Computed values

formula, symmetry, system, theory, remark, result
rhombohedral LaAlO₃, R-3c, "complex formed by a H interstitial defect and a H interstitial defect, energetically preferred configuration in each charge state", HSE06, "rough, as the host's stress is far from linear; not checked against measurements", pressure coefficient of the transition level's height above the valence band (+2/0) -1 meV/GPa; pressure coefficient of the transition level's depth below the conduction band (+2/0) -8 meV/GPa
alpha-quartz SiO₂, -, "Ag interstitial defect, energetically preferred configuration in each charge state", HSE06, energies and stresses disagree on it; not checked against measurements, pressure coefficient of the transition level's height above the valence band (+2/+1) 77 meV/GPa; pressure coefficient of the transition level's depth below the conduction band (+2/+1) 28 meV/GPa